First-principles data

Task: estimate the r2SCAN on HSE06 geometries result for La on Hf's site next to interstitial H in HfO2 (space group Pca21) (charge +1, spin 1/2, about C1 symmetry, nucleus: O with 1 O at 2.07 Å and 4 Hf at 2.21 to 2.29 Å, 2.07 Å from the atom with the most spin) (remark: a lower, rearranged state exists; the electron may be partly the host's own).
Answer: electric quadrupole interaction constant eQV_zz/h of O-17 -5.81 MHz and net spin within the atom's Voronoi cell 0.378 electrons

Q: What does PBEsol on HSE06 geometries give for the H–Y complex (H(i)–Y(Zr)) in baddeleyite (zirconia) (charge +1, spin 1/2, about C1 symmetry, nucleus: O with 2 Zr at 2.03 to 2.10 Å and 1 Y at 2.16 Å, 2.74 Å from the atom with the most spin) (remark: a lower, rearranged state exists; the sign means little, as η is near 1)?
A: The electric quadrupole interaction constant eQV_zz/h of O-17 is 1.18 MHz.

Q: What does r2SCAN on HSE06 geometries give for the Ga–F complex (Ga(Al)–F(O)) in α-alumina (charge 0, spin 1/2, about C1 symmetry, nucleus: O with 3 Al at 1.81 to 1.93 Å and 1 Ga at 2.25 Å, 2.25 Å from the atom with the most spin) (remark: this charge is never the stable one)?
A: The electric quadrupole interaction constant eQV_zz/h of O-17 is 2.32 MHz and the net spin within the atom's Voronoi cell is 0.064 electrons.

Q: What does r2SCAN on HSE06 geometries give for Ga on Mg's site next to Na on Mg's site in MgO (space group Fm-3m) (charge -1, spin 1/2, about C2v symmetry, nucleus: O with 5 Mg at 2.05 to 2.12 Å and 1 Ga at 2.19 Å, 2.19 Å from the atom with the most spin, mean of 2 alike) (remark: this charge is never the stable one)?
A: The electric quadrupole interaction constant eQV_zz/h of O-17 is -1.16 MHz and the net spin within the atom's Voronoi cell is 0.073 electrons.